Compound; Space group; Case; Method; Remark; Quadrupole coupling eQVzz/h of ⁴⁷Ti [MHz]
rutile TiO2; P4_2/mnm; complex formed by magnesium substituting for titanium and an oxygen-site vacancy (Mg_Ti–V_O), charge -1, spin 1/2, about C1 symmetry, nucleus: Ti with 6 O at 1.91 to 2.03 Å, 3.53 Å from the atom with the most spin, mean of 2 alike; PBEsol on HSE06 geometries; not checked against measurements; -11.9